SrMgCdP2 [P21/m, no. 11] / PBEsol / magnetic moment per atom: 0.00 μB per atom
Li3Ti8N12 [Cmmm] / r²SCAN / magnetic moment per atom: 0.00 μB per atom
LiHgSi3B3O12 [P-1] / r²SCAN / magnetic moment per atom: 0.00 μB per atom
Ge4Si4B9As8N9 [P3m1, no. 156] / r²SCAN / magnetic moment per atom: 0.00 μB per atom
Cu2MgI4 [P-3m1, no. 164] / r2SCAN+rVV10 / magnetic moment per atom: 0.00 μB per atom
Sc5Rh2 [C2/c, no. 15] / r²SCAN / magnetic moment per atom: 0.00 μB per atom
ReIrAl3 [I41/amd, no. 141] / r²SCAN / magnetic moment per atom: 0.00 μB per atom
BaNiC2 [P4/mmm] / r²SCAN / magnetic moment per atom: 0.00 μB per atom
Gd7Cu16MnO32 [P2, no. 3] / r2SCAN+U (remark: the magnetic order is undecided) / magnetic moment per atom: 0.09 μB per atom
alpha-SnO [P4/nmm] / r2SCAN+rVV10 / magnetic moment per atom: 0.00 μB per atom
Sr8O7 [Cmme, no. 67] / r2SCAN+rVV10 / magnetic moment per atom: 0.00 μB per atom
Nd32RhBi15Sb16 [Pm-3m, no. 221] / r²SCAN (remark: 4f moments left out) / magnetic moment per atom: 0.00 μB per atom
AuV2O6 [P-1] / r2SCAN+U / magnetic moment per atom: 0.00 μB per atom
K2HgTe [P4/mmm, no. 123] / r²SCAN / magnetic moment per atom: 0.00 μB per atom
HfZr4Ge3 [I4/mcm, no. 140] / PBEsol / magnetic moment per atom: 0.00 μB per atom
BaHfTe2 [P63/mmc] / r2SCAN+rVV10 (remark: the magnetic order is undecided) / magnetic moment per atom: 0.04 μB per atom
Y3TiO6 [Ia-3, no. 206] / r2SCAN+U (remark: the magnetic order is undecided) / magnetic moment per atom: 0.10 μB per atom
Ca3Zr2O7 [Cmc21] / r²SCAN / magnetic moment per atom: 0.00 μB per atom
NbCo4Sb2Te2 [P42/m, no. 84] / r²SCAN / magnetic moment per atom: 0.00 μB per atom
CaLa3Ni4 [P3m1, no. 156] / r²SCAN (remark: the magnetic order is undecided) / magnetic moment per atom: 0.06 μB per atom
Sc2Te3 [P-31c, no. 163] / r²SCAN / magnetic moment per atom: 0.00 μB per atom
CoFe5N6 [C2, no. 5] / r²SCAN / magnetic moment per atom: 0.00 μB per atom
Fe2RuRh [Fm-3m] / r²SCAN / magnetic moment per atom: 2.25 μB per atom
Ba3In8Al6Si6O35F2 [C2] / r²SCAN / magnetic moment per atom: 0.00 μB per atom
KCu2PSe4 [P213, no. 198] / r2SCAN+rVV10 / magnetic moment per atom: 0.00 μB per atom
NaAg3Ti4O12 [Im-3, no. 204] / r²SCAN / magnetic moment per atom: 0.00 μB per atom
Zr6RuTe2 [P-62m, no. 189] / r²SCAN / magnetic moment per atom: 0.00 μB per atom
In2O3 [C2/m, no. 12] / HSE06 / magnetic moment per atom: 0.00 μB per atom
YPd3Be2 [P6/mmm] / r²SCAN / magnetic moment per atom: 0.00 μB per atom
CsTa14W20Sb4 [P4/mmm] / r²SCAN / magnetic moment per atom: 0.00 μB per atom
Ca3Ga2 [P42/mnm] / r²SCAN (remark: the magnetic order is undecided) / magnetic moment per atom: 0.13 μB per atom
LaEuNi4 [F-43m, no. 216] / r²SCAN (remark: the magnetic order is undecided) / magnetic moment per atom: 0.00 μB per atom